DFT results

BaO₆BrCl (#9); MACE-MPA-0+D3(BJ) (machine-learned potential); K_0: 18 GPa
BiSeCl (#62); PBE0@PBE; calculated smallest direct gap: 3.073 eV
ordered W₀.₅Mo₀.₅O₃, nanosheet, +1.5% uniaxial strain along the shortest lattice vector, other dimensions fixed; revTPSS; electron band mass: 0.53 m₀
ZrVW (#74), +2.4% equibiaxial strain in (010), other strain components zero; DFT (PBE); DOS near E_F (about ±0.2 eV): 1.334 states/eV per atom; elastic strain energy: 24.52 meV per atom; half-trace of the in-plane stress tensor (compression negative): 8.806 GPa
K3Na3Cu6As4 (Cm), -2.25% biaxial strain in the (001) plane; DFT (PBEsol); a-axis length: 13.49 Å; b-axis lattice constant: 5.330 Å; lattice constant c: 9.650 Å; volumetric mass density: 4.237 g/cc; mean nearest-neighbor separation: 2.665 Å; shortest Na–neighbor distance in the first coordination shell: 3.090 Å
Cs₂RbTaO₈ (#121), (001) in-plane biaxial strain of +2%; DFT-LDA; calculated energy band gap: 3.4 eV
CuGa₅Se₈ (#111); PBE0; calculated energy band gap: 2.2 eV
YScO₃ (#194), +1.6% uniaxial deformation along [11̄00], cell otherwise fixed; DFT (PBE); mean nearest-neighbor separation: 2.127 Å; shortest O–neighbor distance in the first coordination shell: 2.080 Å; longest O bond length in the first coordination shell: 2.330 Å